Within r2SCAN, Ir4P3N5 (space group #1) (remark: doubtful: two programs disagree under PBEsol) is found to have an E_mix (ref. IrN2 and IrP2, both P21/c) of 38.94 meV atom⁻¹.

Within r2SCAN, Ir4P5N3 (space group #1) is found to have an E_mix (ref. IrN2 and IrP2, both P21/c) of 81.93 meV atom⁻¹.